{"formula": "cubic C₄TaTi₃", "sg": "Pm3̄m", "xc": "SevenNet-0 (machine-learned potential)", "lowest zone-center optical phonon frequency (negative if imaginary) [cm⁻¹]": 144.7}
{"formula": "rhombohedral As₂PbSn", "sg": "R3m", "xc": "PET-OMAD-S+D3(BJ) (machine-learned potential)", "lowest zone-center optical phonon frequency (negative if imaginary) [cm⁻¹]": 23.80}
{"formula": "rhombohedral ordered In₀.₄Ga₀.₂Al₀.₄P", "sg": "R3m", "case": "+1.2% uniaxial strain along [1-100]", "xc": "GGA-PBEsol", "lowest zone-center optical phonon frequency (negative if imaginary) [cm⁻¹]": 41.99}
{"formula": "rhombohedral Cr₆PSb₅", "sg": "R32", "xc": "SevenNet-l3i5 (machine-learned potential)", "lowest zone-center optical phonon frequency (negative if imaginary) [cm⁻¹]": 21.08}
{"formula": "trigonal CdGeN₂", "sg": "P3m1", "xc": "RPBE", "lowest zone-center optical phonon frequency (negative if imaginary) [cm⁻¹]": 75.13}
{"formula": "Ba2PbHf3O9", "sg": "P4/mmm", "xc": "MACE-MPA-0 (machine-learned potential)", "lowest zone-center optical phonon frequency (negative if imaginary) [cm⁻¹]": -74.26}
{"formula": "Ge7Si", "sg": "Pmm2", "case": "+3% biaxial strain in the (100) plane, other dimensions held", "xc": "Tersoff (force field)", "lowest zone-center optical phonon frequency (negative if imaginary) [cm⁻¹]": 108.7}
{"formula": "trigonal Se", "sg": "P3₂21", "case": "-1.2% biaxial strain in the (0001) plane", "xc": "optB88-vdW", "lowest zone-center optical phonon frequency (negative if imaginary) [cm⁻¹]": 119.2}
{"formula": "PbZrBr6", "sg": "P312", "xc": "rev-vdW-DF2", "lowest zone-center optical phonon frequency (negative if imaginary) [cm⁻¹]": 10.95}
{"formula": "trigonal CoFe₅Se₆", "sg": "P3̄m1", "xc": "PET-OMat-S (machine-learned potential)", "lowest zone-center optical phonon frequency (negative if imaginary) [cm⁻¹]": 34.76}
{"formula": "hexagonal AlBaSi", "sg": "P6̄m2", "xc": "AM05", "lowest zone-center optical phonon frequency (negative if imaginary) [cm⁻¹]": 112.5}
{"formula": "tetragonal Ba₂ClF₂I", "sg": "P4mm", "case": "+1% uniaxial strain along [110], other dimensions held", "xc": "GGA-PBEsol", "lowest zone-center optical phonon frequency (negative if imaginary) [cm⁻¹]": 59.99, "direction-averaged optical dielectric constant": 3.342}
{"formula": "monoclinic InN₄SbSr₂", "sg": "C2/m", "xc": "PET-MAD-S 1.6+D3(BJ) (machine-learned potential)", "lowest zone-center optical phonon frequency (negative if imaginary) [cm⁻¹]": 105.5}
{"formula": "trigonal ordered Mg₀.₂₅Cd₀.₂₅Zn₀.₅S", "sg": "P3m1", "case": "+3% uniaxial strain along [0001], other dimensions held", "xc": "GGA-PBEsol", "lowest zone-center optical phonon frequency (negative if imaginary) [cm⁻¹]": 44.60, "direction-averaged optical dielectric constant": 5.657}
{"formula": "orthorhombic C₄Si₃Ti", "sg": "Pmm2", "xc": "GFN1-xTB (tight binding)", "lowest zone-center optical phonon frequency (negative if imaginary) [cm⁻¹]": -358.3}
{"formula": "AsGa", "case": "-3% biaxial strain in the (001) plane, other dimensions held", "xc": "GGA-PBE", "lowest zone-center optical phonon frequency (negative if imaginary) [cm⁻¹]": 276.6}